DFT results

When GeSi3Te4 in R3m is calculated with HSE06, the computed VBM–CBM gap is 0.18 eV.